DFT results

Task: estimate the r²SCAN result for KNb3O8 [Cmcm].
Answer: magnetic moment 0.00 μ_B/atom

Task: estimate the r²SCAN result for Hf6NiAl2 [P-62m].
Answer: magnetic moment 0.00 μ_B/atom

Task: estimate the r2SCAN+rVV10 result for CdSb2 [P-3m1].
Answer: magnetic moment 0.00 μ_B/atom

Task: estimate the r2SCAN+rVV10 result for Ca3Bi2 [P-3m1].
Answer: magnetic moment 0.00 μ_B/atom

Task: estimate the r2SCAN+rVV10 result for RbNa2YI6 [C2].
Answer: magnetic moment 0.00 μ_B/atom

Task: estimate the r²SCAN result for tetragonal Rb2KScF6.
Answer: magnetic moment 0.00 μ_B/atom

Q: What does r²SCAN give for Sr2ZnN2 [I4/mmm]?
A: The magnetic moment is 0.00 μ_B/atom.

Task: estimate the r2SCAN+rVV10 result for BaFeF4 [Cmc21].
Answer: magnetic moment 0.00 μ_B/atom

Task: estimate the r2SCAN+rVV10 result for In5As3S3 [Cm].
Answer: magnetic moment 0.00 μ_B/atom

Q: What does HSE give for DyPaO4 [P4/mmm] (remark: 4f moments left out)?
A: The magnetic moment is 0.00 μ_B/atom.

Q: What does r²SCAN give for thortveitite-type Cd2As2O7?
A: The magnetic moment is 0.00 μ_B/atom.

Task: estimate the r²SCAN result for CaYMg [P4/nmm].
Answer: magnetic moment 0.00 μ_B/atom

Q: What does r2SCAN+rVV10 give for LiBa2Al(CN2)4 [P212121]?
A: The magnetic moment is 0.00 μ_B/atom.

Task: estimate the HSE result for SnPN3 [P21].
Answer: magnetic moment 0.00 μ_B/atom

Task: estimate the r2SCAN+rVV10 result for ZnInAsTe [Pmn21].
Answer: magnetic moment 0.00 μ_B/atom

Q: What does r2SCAN+U give for YCrO4F [P21/c]?
A: The magnetic moment is 0.00 μ_B/atom.

Task: estimate the r²SCAN result for Zn5In2S8 [P2].
Answer: magnetic moment 0.00 μ_B/atom

Task: estimate the r²SCAN result for Ca2Pt3Sn5 [Cmc21].
Answer: magnetic moment 0.00 μ_B/atom

Task: estimate the r²SCAN result for MgZnO2 [Pmc21].
Answer: magnetic moment 0.00 μ_B/atom

Q: What does r²SCAN give for AuAl [Pnma]?
A: The magnetic moment is 0.00 μ_B/atom.

Q: What does r2SCAN+rVV10 give for Sc2Te3 [C2/m]?
A: The magnetic moment is 0.00 μ_B/atom.

Q: What does r²SCAN give for Li3Au13 [Amm2]?
A: The magnetic moment is 0.00 μ_B/atom.

Task: estimate the PBE0 result for Ba2Ga6O11 [Pnnm].
Answer: magnetic moment 0.00 μ_B/atom

Task: estimate the r²SCAN result for MoPd8 [I4/mmm].
Answer: magnetic moment 0.00 μ_B/atom

Q: What does r²SCAN give for Li2ZnMnF6 [R3] (remark: the magnetic order is undecided)?
A: The magnetic moment is 0.00 μ_B/atom.

Q: What does r2SCANh give for GaCl2 [Pnna]?
A: The magnetic moment is 0.00 μ_B/atom.

Q: What does r2SCAN+rVV10 give for Ba2ZnAs2 [Ibam]?
A: The magnetic moment is 0.00 μ_B/atom.

Task: estimate the r2SCAN+rVV10 result for Dy3BiO4Cl4 [Amm2] (remark: 4f moments left out).
Answer: magnetic moment 0.00 μ_B/atom

Task: estimate the HSE06+D3 result for Bi2TeS2 [R-3m].
Answer: magnetic moment 0.00 μ_B/atom

Task: estimate the r²SCAN result for Sr2LuRuO6 double perovskite.
Answer: magnetic moment 0.00 μ_B/atom

Q: What does OFR2 give for MgTi3Ni4 [R-3m]?
A: The magnetic moment is 0.00 μ_B/atom.

Q: What does r²SCAN give for LaNiAg [Cmcm]?
A: The magnetic moment is 0.00 μ_B/atom.